RbHfF<sub>5</sub> (space group #64), native fluorine interstitial (F<sub>i</sub>) | r2SCAN with HSE06 band edges | transition level above valence band (+1/0): 1.12 eV | transition level below conduction band (+1/0): 7.99 eV | transition level above valence band (0/-1): 2.72 eV | transition level below conduction band (0/-1): 6.39 eV
Bi3Al5O12 (space group Ia-3d), Cr on Al's site, site 24d at 0.38 0 0.25 | HSE06 | transition level above valence band (+3/+2): 0.40 eV | transition level below conduction band (+3/+2): 3.96 eV | transition level above valence band (+2/+1): 0.78 eV | transition level below conduction band (+2/+1): 3.58 eV | transition level above valence band (+1/0): 2.10 eV | transition level below conduction band (+1/0): 2.26 eV
Ba<sub>2</sub>TeI<sub>2</sub> (space group #164) | r2SCAN+rVV10 | exfoliation energy: 9.9 meV/Å² | exfoliation energy: 44 meV/atom | layer ionisation energy: 6.56 eV
BaSrSnSe4 (space group Ama2), (110) surface, ending in Se over Se and Se | r2SCAN+rVV10 | tensile surface stress averaged over directions: 0.5 N/m